Simulation summary

crystal & symmetry & functional & reciprocal of the direction-averaged inverse hole effective mass [m0] \\
\hline
YInGa$_{2}$N$_{4}$ & I$\bar{4}$, #82 & PBEsol & 1.269 \\